Calculated properties

| Formula | Space group | System | Theory | Result |
|---|---|---|---|---|
| Pt2CuB (platinum copper boride) | Pnma, No. 62 | - | r²SCAN | V/N 12 Å3/atom |
| NbSiSe3 | R-3, No. 148 | scheme: MBD-FI, parts: layers | HSE06+MBD-FI (on r2SCAN+rVV10's structures) | HSE06+MBD-FI exfoliation energy 17.7 meV/Å^2 |